compound  space group  case  method  remark  result
Pb2FeHgO4  P4/mmm  -  DFT-PBEsol  -  formation energy from the elements -0.9 eV/atom
CdCl2  -  sheet  DFT-PBE  -  mean nearest-neighbor separation 2.676 Å; thickness excluding van der Waals radii 2.889 Å; length of lattice vector a 3.901 Å; average Cd-site bond length (6 nearest neighbors) 2.676 Å
eitelite Na<sub>2</sub>MgC<sub>2</sub>O<sub>6</sub>  -  at a pressure of 2.5 GPa  DFT-PBE  doubtful  directional harmonic mean hole mass ⟨1/m<sub>h</sub>*⟩⁻¹ 6.551 m₀
HgSiO<sub>3</sub>  C2/m, no. 12  -  DFT-PBEsol  doubtful: it includes the strain energy of another functional's geometry  formation energy from the elements -1.7 eV/atom